{"formula": "CsCmTe4", "sg": "P4/nbm", "xc": "r2SCAN+rVV10", "Cm spin moment magnitude (with SOC) [μB]": 6.74}